* rubidium barium copper antimonide (Rb9BaCu2Sb4) (P1), middle pair: DFT (PBEsol) minimum Ba–Ba separation 4.165 Å